Calculated properties

## potassium terbium fluoride KTbF<sub>4</sub> in I4<sub>1</sub>/amd, #141
r²SCAN results
single-particle level of the hole polaron measured from the VBM: 4.87 eV
self-trapping energy E<sub>ST</sub> of a hole: 2.13 eV

## sodium beryllium oxide Na<sub>2</sub>Be<sub>2</sub>O<sub>3</sub> in P2<sub>1</sub>/c, #14
r²SCAN results
single-particle level of the hole polaron measured from the VBM: 2.60 eV
self-trapping energy E<sub>ST</sub> of a hole: 0.86 eV

## gunningite (ZnSO<sub>4</sub>·H<sub>2</sub>O)
r²SCAN results
single-particle level of the hole polaron measured from the VBM: 2.22 eV
self-trapping energy E<sub>ST</sub> of a hole: 0.80 eV

## cadmium zinc chloride CdZn<sub>4</sub>Cl<sub>10</sub> in C2/m, #12
r2SCAN+rVV10 results
single-particle level of the hole polaron measured from the VBM: 2.37 eV
self-trapping energy E<sub>ST</sub> of a hole: 0.81 eV
hole polaron hopping barrier: 0.12 eV

## elpasolite Cs<sub>2</sub>NaTbCl<sub>6</sub>
r2SCAN+rVV10 results
single-particle level of the hole polaron measured from the VBM: 2.92 eV
self-trapping energy E<sub>ST</sub> of a hole: 0.97 eV

## KCl·H<sub>2</sub>O in Pmma, #51
r2SCAN+rVV10 results
single-particle level of the hole polaron measured from the VBM: 3.35 eV
self-trapping energy E<sub>ST</sub> of a hole: 1.21 eV

## lanthanum yttrium aluminum oxide LaYAl<sub>2</sub>O<sub>6</sub> in P2<sub>1</sub>/c, #14
r²SCAN results
single-particle level of the hole polaron measured from the VBM: 1.72 eV
self-trapping energy E<sub>ST</sub> of a hole: 0.53 eV